Sn₂GaVMn [Cmce] by DFT-PBE -> largest single-site spin moment (m_max) 2.640 Bohr magnetons
Ta₆CN₂ [C2/m], ε_biax = -2.4% in the (001) plane by DFT-PBEsol -> density of states within about 0.2 eV of the Fermi energy 0.370 states/eV per atom, E_strained − E_unstrained 21.22 meV per atom, mean in-plane stress (negative in compression) -11.06 GPa
ordered W₀.₃₇₅Mo₀.₆₂₅N [P6̄m2] by MACE-MPA-0 (machine-learned potential) -> lowest ω_opt(Γ) (< 0 if imaginary) 56.79 cm-1
CsCl-type LiAg [Pm-3m] by DFT-r2SCAN -> bulk modulus B 44 GPa
Ge₂N₂O [C2/m] by MACE-MPA-0 (machine-learned potential) -> E_f -0.51 eV per atom
PbSi₅ [P3m1] by DFT-PBE -> C33 136.2 GPa, C44 36.55 GPa, Poisson's ratio from the Hill-averaged bulk and shear moduli 0.260, longitudinal sound velocity v_l (polycrystalline) 5.311 km s⁻¹, polycrystalline transverse sound velocity 3.023 km s⁻¹, Debye temperature (elastic) 350.0 K
Mo4S5Se3 [Pm], -0.8% biaxial strain in the (001) plane by PBE+D3(BJ) -> lattice constant a 5.483 Å, cell parameter along the b axis 3.170 Å, cell length c 12.45 Å, ρ_calc 5.995 g/cm³, mean NN distance 2.425 Å, shortest S–neighbor distance in the first coordination shell 2.389 Å
ordered PbS₀.₅Se₀.₅ [P3m1] by PET-OMat-S (machine-learned potential) -> C11 48.31 GPa, C12 50.59 GPa, C13 9.07 GPa, C33 49.31 GPa, C44 10.69 GPa
trigonal Cr₂NaK₃O₈, pressure: 6 GPa by DFT-r2SCAN -> volume change -11.65 %
SnTiCs₄Cl₁₂ [P4/mmm], pressure: 0.5 GPa by DFT-PBEsol -> lattice constant a 7.171 Å, cell length c 10.12 Å, ρ_calc 3.587 g/cm³, mean NN distance 2.654 Å, shortest Cs–neighbor distance in the first coordination shell 3.566 Å, longest Cs bond length in the first coordination shell 3.602 Å
Ga₇N₃As₃Bi [R3m] by MACE-MPA-0 (machine-learned potential) -> C44 12.42 GPa
NiPtCo₂Si₄ [Pm], [010] axis strained by +2.4%, remaining dimensions unchanged by GFN1-xTB (tight binding) (remark: doubtful: it relaxed to a cell whose proportions differ from the given one's by over 8%) -> E_strained − E_unstrained 4.307 meV per atom, uniaxial stress (tension positive) 3.734 GPa
Mg6AlSn [P-6m2], +2.25% biaxial strain in the (11-20) plane, other dimensions held by DFT-PBE -> density of states within about 0.2 eV of the Fermi energy 0.395 states/eV per atom, E_strained − E_unstrained 6.451 meV per atom, mean in-plane stress (negative in compression) 1.966 GPa
NbTaV₂C₄ [C2/m] by DFT-PBEsol -> E_f -0.55 eV per atom
GaSb [P63mc], on the lattice of InSb by PET-OMat-S (machine-learned potential) -> bulk modulus B 17 GPa [observed: unstrained GaSb (zincblende, F-43m): bulk modulus = 56.3 GPa]
Mo₂SSe₂Te [P3m1], P3m1 ordering, 27% unlike pairs by PET-OMAD-S (machine-learned potential) (remark: doubtful: it includes the strain energy of another functional's geometry) -> E − E(P3m1 order, 8% unlike pairs) 1.732 meV per atom
Hg2SnSe4 [I-4], -3% biaxial strain in the (001) plane, other dimensions held by DFT (LDA) -> E_strained − E_unstrained 15.56 meV per atom, mean in-plane stress (negative in compression) -3.333 GPa
LiLaGeP2 [Pmmm] by PET-OMAD-S (machine-learned potential) -> cell volume per atom 18.7 Å3/atom
TlKTeCl₆ [I4̄m2] by DFT (LDA) -> cell volume per atom 25.8 Å3/atom
BiV₄NaO₈ [R3m] by SevenNet-0 (machine-learned potential) (remark: doubtful: it relaxed to a cell whose proportions differ from the given one's by over 8%) -> bulk modulus B 131 GPa
NiCoGe₄ [R3̄m] by PET-OMat-S (machine-learned potential) -> E_f -0.16 eV per atom
Ir3In [Pm-3m] by AM05 -> bulk modulus B 283 GPa
NbZrHf₂O₈ [Pmm2], ε_biax = +1% in the (001) plane by DFT-PBEsol -> E_strained − E_unstrained 3.779 meV per atom, mean in-plane stress (negative in compression) 5.891 GPa
Ni₇PtSi₈ [Cm], pressure: 7.5 GPa by RPBE -> theoretical band-gap energy 0.00 eV